Computed values

crystal	space group	experiment	functional	result
tetragonal Rb2ZnSnTe4	I-42m	-	r2SCAN+rVV10 shifted to the HSE06 gap	refractive index perpendicular to the c axis at 589 nm 2.93; refractive index for 589 nm light polarised parallel to the c-axis 3.40
orthorhombic LaAuOTe	Cmme	-	r2SCAN shifted to the HSE06 gap	refractive index na at 589 nm 3.47; index of refraction along b at a wavelength of 589 nm 3.24; refractive index for 589 nm light polarised parallel to the c-axis 3.19
monoclinic Na2FeCl2F4	C2/m	-	r2SCAN+U shifted to the HSE06 gap	index of refraction along b at a wavelength of 589 nm 1.57; principal index of refraction at λ = 589 nm with vibration direction 33° from c 1.67; refractive index n at 51° from [100] (λ = 589 nm) 2.04
monoclinic GdDyO2(OH)2	Pm	-	r2SCAN shifted to the HSE06 gap	refractive index along c* at a wavelength of 589 nm 1.85; index of refraction along b at a wavelength of 589 nm 1.90; refractive index na at 589 nm 1.90
tetragonal MgInRhO4	P4_122	-	r2SCAN shifted to the HSE06 gap	refractive index perpendicular to the c axis at 589 nm 2.12; refractive index for 589 nm light polarised parallel to the c-axis 2.14
PbCuO2Cl	Cmcm	-	r2SCAN shifted to the HSE06 gap	refractive index na at 589 nm 3.59; index of refraction along b at a wavelength of 589 nm 2.29; refractive index for 589 nm light polarised parallel to the c-axis 3.14
monoclinic Na2NiPtO4	P2/m	-	r2SCAN+U shifted to the HSE06 gap	principal index of refraction at λ = 589 nm with vibration direction 30° from c 2.05; index of refraction along b at a wavelength of 589 nm 2.28; refractive index n at 11° from [100] (λ = 589 nm) 2.30
monoclinic C10H14CoN8O2	C2/m	-	r2SCAN+rVV10 shifted to the HSE06 gap	refractive index n at 7° from [100] (λ = 589 nm) 1.54; n (λ = 589 nm, E nearly ⊥ ab) 1.59; index of refraction along b at a wavelength of 589 nm 1.77
rhombohedral La7MnCl12	R-3	-	r2SCAN+rVV10 shifted to the HSE06 gap	refractive index perpendicular to the c axis at 589 nm 2.16; refractive index for 589 nm light polarised parallel to the c-axis 2.52
Zn2SnGeAs4	I-4	-	r2SCAN shifted to the HSE06 gap	refractive index perpendicular to the c axis at 589 nm 4.44; refractive index for 589 nm light polarised parallel to the c-axis 4.52
tetragonal KNaEuTaO5	P4/nmm	-	r2SCAN shifted to the HSE06 gap	refractive index perpendicular to the c axis at 589 nm 1.83; refractive index for 589 nm light polarised parallel to the c-axis 1.80
orthorhombic NaLi2CuS2	Ibam	-	r2SCAN shifted to the HSE06 gap	refractive index na at 589 nm 2.10; index of refraction along b at a wavelength of 589 nm 2.14; refractive index for 589 nm light polarised parallel to the c-axis 2.11
tetragonal Ba2LuS3Br	P4/nmm	-	r2SCAN+rVV10 shifted to the HSE06 gap	refractive index perpendicular to the c axis at 589 nm 2.24; refractive index for 589 nm light polarised parallel to the c-axis 2.22
tetragonal Bi4Ti3O12	-	Bi4Ti3O12 (phase not stated): refractive index = 2.6725 (at 589 nm), refractive index = 2.59 (single crystal)	r2SCAN shifted to the HSE06 gap with spin–orbit coupling	refractive index perpendicular to the c axis at 589 nm 2.76; refractive index for 589 nm light polarised parallel to the c-axis 2.63
rhombohedral HfNF	R-3m	-	r2SCAN shifted to the HSE06 gap	refractive index perpendicular to the c axis at 589 nm 2.35; refractive index for 589 nm light polarised parallel to the c-axis 2.23
rhombohedral NaPaS3	R-3	-	r2SCAN+rVV10 shifted to the HSE06 gap	refractive index perpendicular to the c axis at 589 nm 2.60; refractive index for 589 nm light polarised parallel to the c-axis 2.34
triclinic SrMgFe(PO4)2	P-1	-	r2SCAN+U shifted to the HSE06 gap	refractive index at 589 nm in a direction 38° from the b axis 1.69; principal index of refraction at λ = 589 nm with vibration direction 19° from c 1.70; refractive index n at 40° from [100] (λ = 589 nm) 1.71
tetragonal Rb2CuHgCl6	I4/mmm	-	r2SCAN+rVV10 shifted to the HSE06 gap	refractive index perpendicular to the c axis at 589 nm 2.45; refractive index for 589 nm light polarised parallel to the c-axis 2.17
triclinic C24H18Cl4Mn2N12	P-1	-	r2SCAN+rVV10 shifted to the HSE06 gap	refractive index n at 21° from [100] (λ = 589 nm) 1.73; principal index of refraction at λ = 589 nm with vibration direction 54° from c 1.88; refractive index at 589 nm in a direction 37° from the b axis 1.98
Na6MgS4	P63mc	-	r2SCAN shifted to the HSE06 gap	refractive index perpendicular to the c axis at 589 nm 1.95; refractive index for 589 nm light polarised parallel to the c-axis 1.94
monoclinic Cs2(O2)Br	C2/m	-	r2SCAN+rVV10 shifted to the HSE06 gap	refractive index n at 39° from [100] (λ = 589 nm) 1.56; principal index of refraction at λ = 589 nm with vibration direction 46° from c 1.57; index of refraction along b at a wavelength of 589 nm 1.64
tetragonal K2Zn6O7	P4_2/mnm	-	r2SCAN shifted to the HSE06 gap	refractive index perpendicular to the c axis at 589 nm 1.93; refractive index for 589 nm light polarised parallel to the c-axis 1.96
Ba2BeAs2	Ibam	-	r2SCAN+rVV10 shifted to the HSE06 gap	refractive index na at 589 nm 3.51; index of refraction along b at a wavelength of 589 nm 3.55; refractive index for 589 nm light polarised parallel to the c-axis 3.66
KBaOsO4	I4mm	-	r2SCAN shifted to the HSE06 gap	refractive index perpendicular to the c axis at 589 nm 3.03; refractive index for 589 nm light polarised parallel to the c-axis 2.31
monoclinic Tl3Sr2UTe6	C2/m	-	r2SCAN+rVV10 shifted to the HSE06 gap	refractive index n at 4° from [100] (λ = 589 nm) 2.87; index of refraction along b at a wavelength of 589 nm 2.88; n (λ = 589 nm, E nearly ⊥ ab) 3.22
monoclinic C8H2O4Br4	C2/m	-	r2SCAN+rVV10 shifted to the HSE06 gap	refractive index n at 39° from [100] (λ = 589 nm) 1.64; principal index of refraction at λ = 589 nm with vibration direction 49° from c 1.92; index of refraction along b at a wavelength of 589 nm 2.00
triclinic C20H16Cu2N4O21V8	P-1	-	r2SCAN+rVV10 shifted to the HSE06 gap	refractive index n at 27° from [100] (λ = 589 nm) 1.89; principal index of refraction at λ = 589 nm with vibration direction 48° from c 2.33; principal index of refraction at λ = 589 nm with vibration direction 53° from c 2.79
orthorhombic YCuHfS4	Imma	-	r2SCAN shifted to the HSE06 gap	refractive index na at 589 nm 3.11; index of refraction along b at a wavelength of 589 nm 3.16; refractive index for 589 nm light polarised parallel to the c-axis 3.14
orthorhombic C9H9ClO	Fdd2	-	r2SCAN+rVV10 shifted to the HSE06 gap	refractive index na at 589 nm 1.77; index of refraction along b at a wavelength of 589 nm 1.97; refractive index for 589 nm light polarised parallel to the c-axis 1.62
RbAsF4	P21	-	r2SCAN shifted to the HSE06 gap	principal index of refraction at λ = 589 nm with vibration direction 12° from c 1.48; index of refraction along b at a wavelength of 589 nm 1.51; refractive index n at 33° from [100] (λ = 589 nm) 1.55
trigonal BaAlIO6	P312	-	r2SCAN shifted to the HSE06 gap	refractive index perpendicular to the c axis at 589 nm 1.79; refractive index for 589 nm light polarised parallel to the c-axis 1.77
triclinic TlNbH2Cl8	P-1	-	r2SCAN+rVV10 shifted to the HSE06 gap	principal index of refraction at λ = 589 nm with vibration direction 11° from c 2.07; refractive index n at 25° from [100] (λ = 589 nm) 2.20; refractive index at 589 nm in a direction 11° from the b axis 2.21